| Crystal | System | Method | Remark | Result |
|---|---|---|---|---|
| the reaction Mo(Cp)* + O* → Mo(cyclo[CCHCHCHCH])* + OH* on Mo(321) | - | rev-vdW-DF2 | this method missed its lab check | activation energy relative to the separately adsorbed reactants 1.20 eV |
| clean ruthenium (0001) surface | reaction [C4H9S]* + TiCl4 → Cl* + [C4H9S]TiCl3 at a full inhibitor layer of butanethiol (bound by BuSH → C4H9S* + ½ H2; 5.7 per nm²), in-plane cell area 1.57 nm² | optB88-vdW//r2SCAN+rVV10 | not checked against measurements; from a constrained structure, not a true saddle; the top may be a constrained point on the way into the layer | transition-state level, with the zero of energy at the separated reactants 1.81 eV |
| the aqueous cleavage of the Si-As bond of Si(OH)3-AsH2 (a cluster model of arsenic-doped silicon) by HF | 3 further explicit waters, etchant at 1 mol/L, associative path | ωB97M-V/C-PCM//B3LYP-D4 | this method missed its lab check | free energy of activation ΔG<sub>act</sub> (25 °C, max. rise from reactants or any prior minimum) 64.3 kJ/mol; common logarithm of the transition-state theory (TST) rate per bond per second in 1 molar etchant at 25 °C 1.5 |
| gas-phase silylation Rh(hfac)(CO)2 + SiH4 → Rh(SiH3)(CO)2 + Hhfac | Hhfac: hexafluoroacetylacetone (enol), hfac: hexafluoroacetylacetonate | PW6B95-D3(BJ)//ωB97X-D3(BJ) | not checked against measurements | enthalpy change from reactants to products at 298 K 106.6 kJ/mol |
| the gas-phase dissociative ionization e⁻ + C5Me5H → C9H13⁺ (SMILES CC1=C(C)C(C)=C(C)[CH]1) + CH3 + 2 e⁻ | parent molecule: pentamethylcyclopentadiene | B2GP-PLYP-D3(BJ)//ωB97X-D3(BJ) | this method's mean absolute error is over its lab check's limit; a ground state's spin is unsure | thermodynamic threshold (T = 0 K) 9.85 eV |
| neutral Cs atom interacting with a neutral Lu atom in vacuum | energetically most favorable electronic state identified | scalar-relativistic r2SCAN | - | energy of the next electron configuration found above the lowest at 2.4 Å separation 0.50 eV; energy of the next electron configuration found above the lowest at 2.6 Å separation 0.55 eV; energy of the next electron configuration found above the lowest at 2.8 Å separation 0.56 eV; energy of the next electron configuration found above the lowest at 3 Å separation 0.53 eV; energy of the next electron configuration found above the lowest at 3.25 Å separation 0.43 eV |
| InGaZnO<sub>4</sub> in the amorphous phase | O atom (bonded to 1 Ga and 2 Zn; 2.77 Å from the defect) at an O vacancy (charge +2; the missing O was bonded to 2 Ga and 1 Zn; nearest metals Ga at 2.1 Å, Zn at 2.2 Å, Ga at 2.6 Å, Zn at 3.0 Å and In at 3.2 Å) | r2SCAN | not checked against measurements; a learned potential made the glass; without the cell's charged background, about 0.2 eV higher per unit of positive charge; with the core hole its sign may differ | O 1s XPS binding energy shift (initial-state approximation) referenced to the mean of all O sites in the defect-free film 0.23 eV; O 1s binding energy shift in the initial-state approximation, relative to the same atom without the defect 0.61 eV |
| vapor-phase oxidative addition (OA) step IrCl(CO)<sub>3</sub> + H<sub>2</sub>O → IrH(OH)Cl(CO)<sub>3</sub> | - | transition-state theory with Eckart tunneling on r2SCAN-D4//ωB97X-D3(BJ) | the same calculation in ωB97M-V missed its lab check on rates; may be far slower at low pressure | log10 of the bimolecular rate constant in cm³/(molecule·s) at 100 °C (high-pressure limit) -35.3; log10 of the bimolecular rate constant in cm³/(molecule·s) at 200 °C (high-pressure limit) -30.8; log10 of the bimolecular rate constant in cm³/(molecule·s) at 300 °C (high-pressure limit) -27.7; log10 of the bimolecular rate constant in cm³/(molecule·s) at 400 °C (high-pressure limit) -25.5 |